Crystal	Space group	Theory	Remark	Energy of mixing from In3ScO6 and La3ScO6 in the R3 structure [meV/atom]
La2InScO6	R3, No. 146	DFT (LDA)	doubtful: it includes the strain energy of another functional's geometry	-79.80